Simulation summary

According to r2SCAN+rVV10, the reaction Al-O + H2O → Al-OH + H-O of one molecule with one Al-O bond in glassy Al₂SiO₅ (at one 1.92 Å bond picked for a low transition state, with the attacked Al bonded to 5 O, and the leaving O to 3 Al at angles of 124° and 127° to the bond, before the molecule comes) (remark: a learned potential made the glass) has a partial charge of the attacked aluminum from Bader analysis of 2.51 e and a net Bader charge on the departing O of -1.66 e.
According to r2SCAN+rVV10, the reaction Al-O + NH3 → Al-NH2 + H-O of one molecule with one Al-O bond in amorphous HfAl2O5 (at one 1.8 Å bond picked for a low transition state, with the attacked Al bonded to 4 O, and the leaving O to 3 Al at angles of 120° and 131° to the bond, in the product) (remark: a learned potential made the glass; other bonds change too) has a partial charge of the attacked aluminum from Bader analysis of 2.49 e, a net Bader charge on the departing O of -1.51 e, a partial charge (Bader) on the molecule's N of -1.65 e and a Bader charge of the transferred hydrogen of 0.64 e.
At the r2SCAN+rVV10 level, the reaction Al-N + HBr → Al-Br + H-N of one molecule with one Al-N bond in amorphous AlN (at one 1.84 Å bond picked for a low transition state and for a low product, with the attacked Al bonded to 4 N, and the leaving N to 3 Al at angles of 104° and 120° to the bond, in the product) (remark: a learned potential made the glass; other bonds change too; the molecule falls apart with no barrier; the attacked bond doesn't fully break) shows a partial charge of the attacked aluminum from Bader analysis of 2.42 e, a net Bader charge on the departing N of -2.01 e, a partial charge (Bader) on the molecule's Br of -0.90 e and a Bader charge of the transferred hydrogen of 0.37 e.
At the r2SCAN+rVV10 level, the reaction Al-O + NH3 → Al-NH2 + H-O of one molecule with one Al-O bond in glassy Al₂O₃ (transition state at one 1.83 Å bond chosen for its low TS energy, attacked Al coordinated by 5 O, leaving O by 3 Al at 118° and 148° to that bond) (remark: a learned potential made the glass; other bonds change too) shows a partial charge of the attacked aluminum from Bader analysis of 2.51 e, a net Bader charge on the departing O of -1.56 e, a partial charge (Bader) on the molecule's N of -1.58 e and a Bader charge of the transferred hydrogen of 0.63 e.